Computed values

HSE06 ΔSCF on r²SCAN+rVV10 geometries run on HfO₂(1̄11) (monoclinic, hydroxylated, 2.3 terminal OH nm⁻² + 2.3 bridging OH nm⁻²), surface Hf atom (bonded to 6 O and H; 1.6 Å below the adsorbate-free surface's top heavy atom) beside reacted SiH3Cl (split into SiH3 (on Hf and O) and Cl (on Hf)), adsorbed at an areal density of 0.76/nm² (remark: its lab check passed, but had no case like this; its calibration, in a metal, may not carry over; other products may be lower; less sure for a transition metal in a compound) finished: core-level Hf 4f7/2 binding energy (from the vacuum level of the adsorbate-free surface, calibrated to one measured line) = 21.51 eV